{"compound": "orthorhombic gallium oxide (GaO)", "space_group": "Pnnm", "method": "rev-vdW-DF2", "calculated direct band gap [eV]": 1.82}
{"compound": "monoclinic As2P9", "space_group": "C2/c", "method": "HSE06", "calculated direct band gap [eV]": 1.93, "calculated E_g (with SOC) [eV]": 1.93}